Calculated properties

| crystal | method | band offset VBM(ZrO₂) − VBM(Cu₂SiS₃) [eV] | band offset CBM(ZrO₂) − CBM(Cu₂SiS₃) [eV] |
|---|---|---|---|
| film of ZrO₂(110) [Fm-3m] on Cu₂SiS₃(010) [Cc] | r2SCAN+rVV10 with HSE06 band edges | -3.27 | -0.78 |